| formula | symmetry | theory | result |
|---|---|---|---|
| Ag2WTe4 | #121 | r²SCAN+rVV10 | mean atomic volume 31.3 Å^3/atom |
| Sr10Sb2Te7 | #63 | HSE | calculated electronic band gap 1.67 eV |